Computed values

Crystal & System & Functional & Remark & Interstitial segregation energy from bulk MoSi$_{2}$ at the lowest-energy segregation site (negative if exothermic) [eV] \\
\hline
interstitial B at the MoSi$_{2}$(110)/TaN(0001) coincidence interface (tetragonal MoSi$_{2}$, Ta-terminated WC-type TaN) & 1 solute per 0.71 nm², 4:9 surface unit cell match, twist angle 0.1°, TaN strain 2.8% and 2.5% & DFT-r2SCAN & not checked against measurements; an idealized interface, with no sites tried inside the TaN & -2.21 \\
interstitially dissolved B at the (112)[1-10] symmetric tilt boundary in C11b MoSi$_{2}$ & one impurity atom per 0.82 nm² & RPBE & not checked against measurements & -1.68 \\